{"formula": "HfO2", "case": "recoiling O atom, monoclinic baddeleyite structure, axes a < b < c, β = 99°, bonded to 4 Hf, 192-atom cell at 0 K, kicked about 3° off [001], 50° from pointing at a bonded neighbour, on a line that passes 0.2 Å from the O atom 2.6 Å ahead", "xc": "r2SCAN molecular dynamics", "farthest excursion of the struck atom (after a recoil of 11.9 eV) [Å]": 1.32, "farthest excursion of the struck atom (after a recoil of 17.2 eV) [Å]": 1.98, "farthest excursion of the struck atom (after a recoil of 18.8 eV) [Å]": 2.34}
{"formula": "magnesium monoxide", "sg": "Fm-3m, cubic", "case": "PKA on the O sublattice, 6-fold coordinated by Mg, 184 atoms in the cell, 0 K, knock-on direction ≈3° from [100] and 3° from an outward bond vector, Mg atom 2.1 Å ahead and 0.1 Å off that line", "xc": "r2SCAN molecular dynamics", "farthest excursion of the struck atom (after a recoil of 11.9 eV) [Å]": 0.87, "farthest excursion of the struck atom (after a recoil of 20.6 eV) [Å]": 1.00, "farthest excursion of the struck atom (after a recoil of 29.7 eV) [Å]": 1.10, "farthest excursion of the struck atom (after a recoil of 42.8 eV) [Å]": 1.20, "farthest excursion of the struck atom (after a recoil of 61.6 eV) [Å]": 1.31, "farthest excursion of the struck atom (after a recoil of 74 eV) [Å]": 1.37}